Relaxed structures from a DFT study of B on Si's site next to Be on Si's site in SiC (P63mc)

They can include metastable forms and reference structures, such as a clean host or a free molecule. Learned potentials proposed many of the starting structures, and made any amorphous part.

A periodic cell (BBeC200Si198, charge -1), relaxed in HSE06:
400
Lattice="15.3638 0 0 -7.6819 13.3055 0 0 0 20.1123" pbc="T T T"
Si 3.074 0 -0.002
Si 6.147 0 0.001
Si 9.221 0.001 0.004
Si 12.293 0.004 0.005
Si -1.535 2.663 -0.001
Si 4.61 2.661 0
Si 7.684 2.661 0.003
Si 10.759 2.661 0.007
Si -3.071 5.322 0.003
Si 0.001 5.323 0.001
Si 3.073 5.322 0
Si 6.146 5.322 0.001
Si 9.221 5.321 0.003
Si -4.607 7.982 0.001
Si -1.534 7.982 0.004
Si 1.536 7.983 0.004
Si 4.61 7.983 0.001
Si 7.683 7.982 0
Si -6.144 10.643 -0.002
Si -3.071 10.643 0.001
Si 0.002 10.644 0.003
Si 3.074 10.646 0.003
Si 6.147 10.644 0
C 3.075 -0.001 1.885
C 6.148 0 1.887
C 9.222 0.001 1.889
C 12.296 0.007 1.895
C -1.531 2.664 1.884
C 1.54 2.661 1.878
C 4.61 2.66 1.886
C 7.685 2.66 1.888
C 10.763 2.66 1.895
C -3.07 5.321 1.886
C 0.002 5.322 1.885
C 3.073 5.321 1.886
C 6.147 5.321 1.886
C 9.221 5.321 1.887
C -4.607 7.981 1.885
C -1.532 7.98 1.89
C 1.536 7.982 1.891
C 4.61 7.983 1.886
C 7.683 7.981 1.886
C -6.143 10.641 1.883
C -3.07 10.643 1.886
C 0.002 10.645 1.889
C 3.075 10.647 1.89
C 6.147 10.643 1.885
C -7.679 13.299 1.876
Si 0.005 1.768 2.495
Si 3.072 1.774 2.515
Si 6.148 1.774 2.518
Si 9.224 1.776 2.525
Si 12.303 1.783 2.536
Si -1.532 4.439 2.522
Si 1.535 4.435 2.518
Si 4.609 4.435 2.516
Si 7.685 4.435 2.518
Si 10.759 4.435 2.527
Si -3.069 7.093 2.523
Si 0.002 7.09 2.53
Si 3.073 7.095 2.518
Si 6.147 7.095 2.516
Si 9.221 7.094 2.518
Si -4.606 9.753 2.516
Si -1.533 9.754 2.52
Si 1.539 9.757 2.521
Si 4.61 9.757 2.517
Si 7.684 9.755 2.515
Si -6.142 12.414 2.511
Si -3.07 12.417 2.516
Si 0.004 12.419 2.52
Si 3.078 12.423 2.523
Si 6.148 12.417 2.515
C 0.019 1.755 4.374
C 3.068 1.773 4.41
C 6.144 1.775 4.409
C 9.23 1.778 4.409
C 12.323 1.794 4.444
C -1.53 4.444 4.409
C 1.534 4.43 4.406
C 4.607 4.435 4.407
C 7.682 4.435 4.408
C 10.757 4.437 4.41
C -3.069 7.09 4.406
C 0.004 7.082 4.425
C 3.072 7.094 4.408
C 6.145 7.095 4.407
C 9.22 7.095 4.407
C -4.605 9.753 4.405
C -1.532 9.752 4.411
C 1.541 9.758 4.411
C 4.61 9.756 4.407
C 7.683 9.754 4.406
C -6.14 12.41 4.401
C -3.071 12.417 4.408
C 0.005 12.42 4.41
C 3.084 12.428 4.414
C 6.15 12.416 4.405
Si 6.148 0.001 5.031
Si 9.225 0.009 5.038
Si 12.307 0.015 5.039
Si -1.478 2.69 5.026
Si 1.519 2.661 5.027
Si 4.602 2.661 5.029
Si 7.687 2.66 5.031
Si 3.067 5.318 5.03
Si 6.145 5.32 5.029
Si 9.223 5.319 5.035
Si -4.602 7.976 5.031
Si -1.535 7.972 5.04
Si 1.535 7.979 5.036
Si 4.608 7.981 5.029
Si 7.684 7.979 5.03
Si -6.141 10.637 5.027
Si -3.069 10.64 5.03
Si 0.002 10.644 5.033
Si 6.147 10.642 5.029
Si 3.077 10.65 5.032
Si -7.675 13.294 5.02
Si -4.609 13.304 5.028
Si 10.768 2.677 5.075
Si 0.001 5.301 5.078
Si 12.289 5.313 5.07
C 3.066 0.002 6.913
C 6.143 0.002 6.916
C 9.228 0.002 6.921
C 12.321 0.04 6.921
C -1.04 2.631 6.89
C 1.435 2.651 6.908
C 4.567 2.661 6.913
C 7.664 2.662 6.915
C 10.754 2.665 6.922
C 3.059 5.322 6.913
C 6.137 5.322 6.914
C 9.214 5.323 6.916
C 12.292 5.316 6.916
C -4.61 7.982 6.914
C -1.527 7.964 6.922
C 1.532 7.974 6.919
C 4.604 7.98 6.914
C 7.678 7.981 6.915
C -3.071 10.64 6.915
C 0.002 10.643 6.918
C 6.143 10.639 6.914
C 9.222 10.634 6.912
C 3.08 10.654 6.916
C 7.698 13.27 6.905
C 0 5.222 6.967
Si 1.515 0.884 7.544
Si 4.6 0.887 7.542
Si 7.686 0.888 7.542
Si 10.767 0.931 7.546
Si 6.126 3.55 7.544
Si 9.23 3.542 7.54
Si 3.011 3.561 7.548
Si -1.55 6.153 7.549
Si 1.507 6.184 7.549
Si 4.598 6.204 7.543
Si 7.682 6.204 7.542
Si 10.775 6.194 7.537
Si -3.066 8.856 7.542
Si -0.004 8.862 7.543
Si 3.069 8.87 7.544
Si 6.141 8.865 7.543
Si 9.221 8.86 7.543
Si -4.61 11.527 7.542
Si -1.536 11.53 7.542
Si 1.538 11.538 7.544
Si 7.684 11.509 7.544
Si 4.619 11.551 7.545
Si 13.882 0.895 7.571
B -0.062 3.658 7.615
Be 11.992 3.729 7.673
C -0.005 3.568 9.317
C 1.53 0.887 9.43
C 4.604 0.888 9.433
C 7.68 0.888 9.435
C 10.755 0.889 9.438
C 13.833 0.892 9.44
C 6.136 3.548 9.434
C 9.213 3.548 9.436
C 3.06 3.551 9.429
C 12.279 3.555 9.43
C -1.542 6.212 9.44
C 1.536 6.216 9.438
C 4.604 6.209 9.435
C 7.678 6.208 9.435
C 10.752 6.21 9.434
C -3.075 8.871 9.435
C -0.002 8.872 9.436
C 3.072 8.874 9.435
C 6.143 8.87 9.435
C 9.217 8.869 9.435
C -4.612 11.532 9.434
C -1.538 11.533 9.435
C 1.536 11.534 9.436
C 4.611 11.536 9.436
C 7.681 11.53 9.435
Si -1.547 2.701 9.992
Si 1.498 2.68 10.013
Si 4.597 2.664 10.048
Si 10.776 2.674 10.042
Si -0.007 5.31 10.023
Si 9.221 5.32 10.05
Si 12.293 5.3 10.041
Si -0.002 0.003 10.057
Si 3.066 0.003 10.051
Si 6.144 0.002 10.053
Si 9.222 0.006 10.052
Si 12.29 0.01 10.051
Si 7.682 2.664 10.051
Si 3.063 5.325 10.053
Si 6.142 5.322 10.053
Si -1.539 7.976 10.051
Si 1.534 7.984 10.053
Si 4.606 7.984 10.054
Si 7.681 7.981 10.054
Si 10.755 7.976 10.052
Si -3.074 10.642 10.053
Si -0.001 10.644 10.054
Si 3.073 10.649 10.053
Si 6.144 10.645 10.055
Si 9.217 10.642 10.054
C -0.001 0 11.942
C 3.069 0.001 11.938
C 6.143 0.002 11.94
C 9.216 0.002 11.942
C 12.292 0.003 11.94
C -1.532 2.668 11.914
C 1.524 2.667 11.917
C 4.603 2.663 11.936
C 7.677 2.662 11.941
C 10.748 2.661 11.943
C -3.076 5.328 11.944
C -0.002 5.319 11.926
C 3.07 5.323 11.941
C 6.143 5.323 11.941
C 9.216 5.323 11.941
C -4.611 7.985 11.942
C -1.538 7.986 11.941
C 1.535 7.986 11.941
C 4.607 7.984 11.942
C 7.68 7.984 11.942
C -6.147 10.645 11.942
C -3.074 10.646 11.941
C -0.002 10.647 11.942
C 3.072 10.647 11.942
C 6.144 10.645 11.942
Si -0.008 1.782 12.554
Si 3.061 1.78 12.555
Si 6.141 1.777 12.566
Si 9.219 1.778 12.567
Si 12.295 1.785 12.553
Si -1.539 4.435 12.555
Si 1.528 4.435 12.558
Si 4.605 4.436 12.566
Si 7.682 4.436 12.567
Si 10.757 4.435 12.564
Si -3.074 7.094 12.567
Si -0.003 7.092 12.559
Si 3.07 7.097 12.567
Si 6.144 7.096 12.568
Si 9.219 7.095 12.568
Si -4.61 9.757 12.568
Si -1.537 9.757 12.568
Si 1.535 9.759 12.568
Si 4.607 9.759 12.569
Si 7.681 9.757 12.569
Si -6.148 12.42 12.567
Si -3.075 12.42 12.566
Si -0.001 12.421 12.568
Si 3.073 12.423 12.567
Si 6.143 12.421 12.567
C -0.002 1.776 14.454
C 3.068 1.776 14.453
C 6.143 1.775 14.46
C 9.216 1.775 14.463
C 12.293 1.777 14.455
C -1.537 4.436 14.456
C 1.535 4.435 14.456
C 4.608 4.436 14.46
C 7.681 4.436 14.462
C 10.753 4.437 14.462
C -3.073 7.099 14.463
C -0.001 7.096 14.457
C 3.072 7.097 14.461
C 6.144 7.097 14.462
C 9.218 7.097 14.463
C -4.61 9.758 14.462
C -1.537 9.759 14.462
C 1.536 9.759 14.462
C 4.608 9.758 14.462
C 7.681 9.758 14.462
C -6.147 12.419 14.461
C -3.074 12.42 14.46
C -0.001 12.42 14.462
C 3.072 12.42 14.462
C 6.145 12.419 14.461
Si -0.001 0.003 15.078
Si 3.071 0.003 15.078
Si 6.144 0.001 15.081
Si 9.218 0.002 15.082
Si 12.291 0.004 15.078
Si -1.537 2.663 15.076
Si 1.533 2.662 15.076
Si 4.606 2.662 15.078
Si 7.681 2.662 15.082
Si 10.755 2.662 15.078
Si -3.073 5.322 15.078
Si -0.002 5.322 15.077
Si 3.07 5.322 15.079
Si 6.145 5.322 15.081
Si 9.219 5.322 15.082
Si -4.609 7.983 15.082
Si -1.537 7.983 15.08
Si 1.534 7.983 15.08
Si 4.608 7.984 15.082
Si 7.682 7.983 15.082
Si -6.146 10.645 15.081
Si -3.073 10.645 15.082
Si -0.001 10.646 15.082
Si 3.072 10.647 15.082
Si 6.144 10.646 15.082
C 0 0.001 16.967
C 3.073 0.001 16.966
C 6.146 0.001 16.969
C 9.219 0.001 16.971
C 12.291 0.002 16.968
C -1.536 2.662 16.966
C 1.536 2.662 16.965
C 4.608 2.661 16.966
C 7.682 2.661 16.97
C 10.756 2.661 16.968
C -3.072 5.323 16.968
C 0 5.323 16.966
C 3.072 5.323 16.967
C 6.145 5.322 16.969
C 9.218 5.322 16.97
C -4.609 7.984 16.97
C -1.535 7.984 16.969
C 1.536 7.984 16.969
C 4.609 7.984 16.97
C 7.682 7.983 16.97
C -6.145 10.644 16.968
C -3.072 10.645 16.969
C 0.001 10.645 16.97
C 3.073 10.646 16.971
C 6.145 10.645 16.969
Si 1.537 0.888 17.594
Si 4.609 0.888 17.597
Si 7.683 0.888 17.599
Si 10.756 0.888 17.599
Si 13.827 0.889 17.596
Si 0 3.549 17.595
Si 3.073 3.549 17.595
Si 6.145 3.548 17.598
Si 9.22 3.548 17.599
Si 12.292 3.549 17.597
Si -1.536 6.209 17.597
Si 1.536 6.21 17.597
Si 4.609 6.209 17.598
Si 7.682 6.209 17.599
Si 10.756 6.209 17.598
Si -3.072 8.87 17.599
Si 0 8.871 17.599
Si 3.072 8.871 17.599
Si 6.145 8.87 17.598
Si 9.219 8.87 17.598
Si -4.608 11.532 17.597
Si -1.536 11.532 17.599
Si 1.537 11.532 17.6
Si 4.609 11.534 17.599
Si 7.682 11.532 17.595
C 1.538 0.887 19.487
C 4.611 0.887 19.489
C 7.684 0.887 19.492
C 10.757 0.888 19.493
C 13.829 0.888 19.489
C 0.001 3.549 19.488
C 3.075 3.549 19.487
C 6.147 3.547 19.49
C 9.221 3.547 19.493
C 12.293 3.548 19.489
C -1.535 6.209 19.49
C 1.537 6.21 19.49
C 4.61 6.209 19.49
C 7.683 6.208 19.491
C 10.756 6.208 19.49
C -3.07 8.869 19.492
C 0.001 8.871 19.492
C 3.073 8.871 19.493
C 6.146 8.87 19.49
C 9.22 8.869 19.49
C -4.608 11.531 19.489
C -1.535 11.531 19.491
C 1.538 11.532 19.492
C 4.61 11.534 19.493
C 7.683 11.529 19.487
Si 1.539 2.662 20.107
Si -7.68 13.303 20.106

A periodic cell (BBeC200Si198, charge -2, net moment 1 μB), relaxed in HSE06:
400
Lattice="15.3638 0 0 -7.6819 13.3055 0 0 0 20.1123" pbc="T T T"
Si 0 0.002 0.002
Si 3.072 0.002 0.004
Si 6.146 0 0.003
Si 9.219 0.001 0.004
Si 12.292 0.004 0.007
Si -1.536 2.663 0.005
Si 1.536 2.663 0.002
Si 4.608 2.661 0.004
Si 7.683 2.662 0.003
Si 10.757 2.662 0.007
Si -3.072 5.322 0.005
Si 0 5.322 0.004
Si 3.072 5.322 0.003
Si 6.146 5.322 0.002
Si 9.22 5.322 0.004
Si -4.608 7.983 0.003
Si -1.535 7.981 0.005
Si 1.535 7.982 0.005
Si 4.609 7.984 0.002
Si 7.682 7.983 0.002
Si -6.145 10.645 0.002
Si -3.072 10.644 0.003
Si 0 10.644 0.004
Si 3.073 10.646 0.004
Si 6.146 10.646 0.002
C 0 0.001 1.884
C 3.073 0.003 1.888
C 6.146 0 1.887
C 9.219 0.001 1.887
C 12.292 0.006 1.892
C -1.535 2.664 1.887
C 1.537 2.663 1.883
C 4.607 2.661 1.888
C 7.682 2.661 1.886
C 10.758 2.661 1.89
C -3.072 5.322 1.885
C 0 5.321 1.886
C 3.072 5.322 1.886
C 6.146 5.322 1.886
C 9.219 5.322 1.886
C -4.609 7.983 1.885
C -1.534 7.981 1.889
C 1.535 7.982 1.89
C 4.609 7.984 1.886
C 7.682 7.984 1.886
C -6.145 10.645 1.886
C -3.072 10.644 1.887
C 0 10.644 1.888
C 3.073 10.646 1.888
C 6.146 10.646 1.886
Si 0.001 1.778 2.521
Si 3.067 1.778 2.528
Si 6.145 1.775 2.521
Si 9.222 1.776 2.525
Si 12.297 1.783 2.538
Si -1.536 4.438 2.53
Si 1.533 4.435 2.526
Si 4.608 4.436 2.52
Si 7.684 4.435 2.52
Si 10.758 4.435 2.529
Si -3.072 7.093 2.525
Si 0 7.088 2.532
Si 3.072 7.095 2.52
Si 6.146 7.096 2.518
Si 9.22 7.095 2.52
Si -4.609 9.756 2.519
Si -1.536 9.754 2.522
Si 1.537 9.756 2.522
Si 4.609 9.759 2.519
Si 7.682 9.758 2.518
Si -6.146 12.42 2.519
Si -3.073 12.419 2.52
Si 0.002 12.419 2.521
Si 3.075 12.423 2.523
Si 6.146 12.422 2.521
C 0.005 1.775 4.4
C 3.063 1.78 4.418
C 6.143 1.775 4.409
C 9.223 1.776 4.406
C 12.306 1.789 4.43
C -1.537 4.443 4.407
C 1.536 4.435 4.408
C 4.609 4.436 4.407
C 7.682 4.436 4.408
C 10.755 4.436 4.409
C -3.073 7.093 4.404
C 0.001 7.082 4.422
C 3.073 7.096 4.408
C 6.146 7.097 4.407
C 9.218 7.097 4.407
C -4.61 9.757 4.407
C -1.535 9.753 4.41
C 1.538 9.756 4.411
C 4.61 9.758 4.408
C 7.682 9.758 4.407
C -6.146 12.419 4.407
C -3.075 12.419 4.409
C 0.001 12.418 4.409
C 3.078 12.424 4.412
C 6.146 12.421 4.408
Si -0.001 0.009 5.034
Si 3.069 0.006 5.035
Si 6.145 0.001 5.032
Si 9.221 0.007 5.037
Si 12.298 0.017 5.042
Si 4.603 2.662 5.035
Si 7.687 2.66 5.034
Si 3.067 5.319 5.034
Si 6.146 5.32 5.032
Si 9.225 5.318 5.036
Si -4.603 7.978 5.033
Si -1.537 7.97 5.041
Si 1.532 7.976 5.037
Si 4.608 7.983 5.031
Si 7.684 7.982 5.031
Si -6.144 10.646 5.031
Si -3.072 10.642 5.032
Si 0 10.642 5.034
Si 3.074 10.649 5.033
Si 6.146 10.649 5.032
Si -1.515 2.69 5.07
Si 1.517 2.673 5.072
Si 10.765 2.671 5.076
Si -0.003 5.296 5.081
Si 12.29 5.312 5.072
C 3.062 0.011 6.917
C 6.143 0 6.916
C 12.304 0.023 6.921
C -1.25 2.664 6.918
C 1.459 2.71 6.95
C 4.593 2.665 6.917
C 7.674 2.663 6.917
C 10.754 2.66 6.918
C 3.073 5.324 6.914
C 6.144 5.324 6.915
C 9.218 5.322 6.915
C 12.291 5.318 6.913
C -1.527 7.959 6.921
C 1.533 7.967 6.918
C 4.609 7.983 6.915
C 7.681 7.984 6.915
C 10.752 7.983 6.915
C -6.146 10.644 6.915
C -3.073 10.641 6.916
C 0.001 10.639 6.917
C 3.076 10.646 6.917
C 6.145 10.646 6.916
C -7.678 13.299 6.914
C 1.54 13.302 6.919
C 0.004 5.208 6.958
Si 1.513 0.928 7.54
Si 4.602 0.891 7.54
Si 7.686 0.889 7.54
Si 10.764 0.928 7.539
Si 3.03 3.55 7.541
Si 6.138 3.547 7.541
Si 9.247 3.537 7.535
B 0.007 3.562 7.547
Si -1.54 6.132 7.537
Si 1.506 6.166 7.54
Si 4.603 6.206 7.541
Si 7.689 6.204 7.541
Si 10.784 6.186 7.533
Si -3.065 8.852 7.539
Si -0.004 8.855 7.54
Si 3.067 8.864 7.542
Si 6.145 8.872 7.542
Si 9.223 8.867 7.541
Si -4.612 11.537 7.541
Si -1.536 11.529 7.541
Si 1.536 11.535 7.542
Si 4.613 11.55 7.543
Si 7.683 11.535 7.543
Si 13.847 0.93 7.557
Be 12.113 3.659 7.623
C 0.003 3.55 9.312
C 1.534 0.887 9.433
C 4.608 0.887 9.434
C 7.681 0.887 9.434
C 10.754 0.887 9.436
C 13.828 0.887 9.438
C 6.144 3.548 9.435
C 9.217 3.547 9.434
C 12.285 3.549 9.433
C 3.072 3.55 9.433
C -1.538 6.204 9.434
C 1.538 6.208 9.433
C 4.609 6.21 9.435
C 7.682 6.209 9.435
C 10.755 6.208 9.433
C -3.072 8.868 9.434
C -0.001 8.868 9.435
C 3.072 8.87 9.435
C 6.145 8.871 9.435
C 9.219 8.87 9.435
C -4.609 11.532 9.434
C -1.537 11.531 9.434
C 1.535 11.531 9.436
C 4.609 11.533 9.436
C 7.682 11.532 9.436
Si -0.004 0.009 10.049
Si 3.065 0.005 10.048
Si 9.224 0.005 10.049
Si 12.292 0.011 10.047
Si -1.538 2.698 9.981
Si 1.502 2.68 10.009
Si 4.602 2.665 10.048
Si 7.688 2.665 10.048
Si 10.784 2.676 10.033
Si -0.005 5.289 10.006
Si 3.067 5.32 10.048
Si 9.226 5.318 10.045
Si 12.296 5.29 10.03
Si -1.537 7.966 10.044
Si 1.534 7.975 10.047
Si 10.757 7.973 10.048
Si -3.073 10.64 10.05
Si 6.145 0.001 10.05
Si 6.146 5.322 10.05
Si 4.608 7.982 10.051
Si 7.683 7.982 10.051
Si -6.146 10.644 10.051
Si 0 10.64 10.05
Si 3.073 10.646 10.05
Si 6.145 10.647 10.052
C 0 0 11.941
C 3.071 0 11.939
C 6.145 0 11.941
C 9.217 0 11.941
C 12.291 0.001 11.94
C -1.528 2.664 11.915
C 1.53 2.664 11.921
C 4.608 2.661 11.939
C 7.68 2.66 11.941
C 10.75 2.659 11.941
C -3.074 5.326 11.941
C 0 5.315 11.921
C 3.073 5.322 11.94
C 6.145 5.322 11.941
C 9.218 5.322 11.94
C -4.609 7.984 11.941
C -1.537 7.982 11.938
C 1.536 7.982 11.939
C 4.609 7.984 11.941
C 7.682 7.983 11.942
C -6.146 10.645 11.941
C -3.073 10.644 11.94
C -0.001 10.644 11.941
C 3.072 10.645 11.941
C 6.145 10.645 11.942
Si 12.298 1.785 12.549
Si -1.537 4.431 12.549
Si -0.005 1.783 12.551
Si 3.063 1.779 12.554
Si 6.144 1.775 12.565
Si 9.222 1.776 12.564
Si 1.53 4.433 12.554
Si 4.607 4.435 12.564
Si 7.684 4.435 12.565
Si 10.76 4.433 12.56
Si -3.072 7.09 12.563
Si -0.002 7.085 12.553
Si 3.071 7.094 12.565
Si 6.146 7.096 12.566
Si 9.22 7.094 12.565
Si -4.609 9.755 12.565
Si -1.536 9.753 12.564
Si 1.536 9.755 12.565
Si 4.609 9.758 12.566
Si 7.682 9.758 12.566
Si -6.148 12.421 12.565
Si -3.075 12.419 12.564
Si 0.001 12.419 12.566
Si 3.074 12.422 12.565
Si 6.145 12.423 12.564
C 0 1.775 14.455
C 3.07 1.775 14.455
C 6.144 1.774 14.461
C 9.217 1.773 14.462
C 12.293 1.776 14.454
C -1.536 4.435 14.455
C 1.536 4.435 14.455
C 4.609 4.435 14.46
C 7.682 4.435 14.461
C 10.754 4.436 14.46
C -3.073 7.098 14.461
C 0 7.094 14.455
C 3.073 7.096 14.461
C 6.145 7.096 14.462
C 9.218 7.096 14.462
C -4.609 9.758 14.461
C -1.537 9.757 14.461
C 1.536 9.757 14.461
C 4.609 9.758 14.462
C 7.682 9.758 14.462
C -6.146 12.419 14.461
C -3.073 12.419 14.461
C -0.001 12.418 14.462
C 3.073 12.419 14.461
C 6.145 12.419 14.461
Si 0 0.003 15.077
Si 3.072 0.002 15.078
Si 6.145 0 15.08
Si 9.218 0.001 15.081
Si 12.292 0.004 15.077
Si -1.536 2.663 15.074
Si 1.534 2.662 15.075
Si 4.607 2.661 15.078
Si 7.682 2.661 15.081
Si 10.757 2.661 15.076
Si -3.071 5.321 15.076
Si -0.002 5.32 15.075
Si 3.07 5.321 15.078
Si 6.145 5.321 15.08
Si 9.22 5.321 15.08
Si -4.608 7.983 15.08
Si -1.536 7.981 15.078
Si 1.534 7.981 15.078
Si 4.608 7.983 15.081
Si 7.683 7.983 15.081
Si -6.145 10.645 15.08
Si -3.073 10.644 15.08
Si -0.001 10.644 15.08
Si 3.072 10.646 15.081
Si 6.145 10.646 15.081
C 0 0.001 16.967
C 3.073 0.001 16.967
C 6.145 0 16.969
C 9.218 0 16.97
C 12.291 0.001 16.968
C -1.536 2.662 16.966
C 1.536 2.662 16.966
C 4.608 2.661 16.967
C 7.682 2.661 16.97
C 10.755 2.661 16.967
C -3.072 5.322 16.967
C 0 5.322 16.966
C 3.072 5.322 16.967
C 6.145 5.322 16.969
C 9.218 5.322 16.969
C -4.609 7.984 16.969
C -1.536 7.983 16.968
C 1.536 7.983 16.968
C 4.609 7.984 16.969
C 7.682 7.984 16.969
C -6.145 10.645 16.969
C -3.073 10.645 16.969
C 0 10.644 16.969
C 3.073 10.645 16.97
C 6.145 10.645 16.969
Si 1.536 0.888 17.597
Si 4.609 0.888 17.598
Si 7.682 0.887 17.599
Si 10.755 0.888 17.599
Si 13.827 0.889 17.597
Si -0.001 3.549 17.597
Si 3.072 3.548 17.597
Si 6.145 3.548 17.598
Si 9.22 3.548 17.599
Si 12.292 3.548 17.597
Si -1.536 6.208 17.597
Si 1.535 6.209 17.597
Si 4.608 6.209 17.598
Si 7.682 6.209 17.599
Si 10.756 6.208 17.598
Si -3.072 8.87 17.598
Si 0 8.87 17.599
Si 3.072 8.87 17.599
Si 6.145 8.871 17.599
Si 9.219 8.871 17.598
Si -4.609 11.533 17.598
Si -1.536 11.532 17.599
Si 1.536 11.532 17.599
Si 4.609 11.534 17.599
Si 7.682 11.533 17.598
C 1.537 0.888 19.489
C 4.609 0.887 19.491
C 7.682 0.887 19.491
C 10.755 0.888 19.491
C 13.828 0.888 19.49
C 0 3.549 19.489
C 3.073 3.549 19.489
C 6.145 3.548 19.491
C 9.219 3.548 19.491
C 12.291 3.548 19.489
C -1.536 6.209 19.489
C 1.536 6.21 19.49
C 4.609 6.21 19.49
C 7.682 6.209 19.49
C 10.755 6.209 19.49
C -3.072 8.87 19.491
C 0 8.87 19.491
C 3.072 8.871 19.492
C 6.145 8.871 19.491
C 9.219 8.871 19.49
C -4.609 11.533 19.491
C -1.536 11.532 19.491
C 1.536 11.532 19.491
C 4.609 11.534 19.492
C 7.682 11.532 19.489
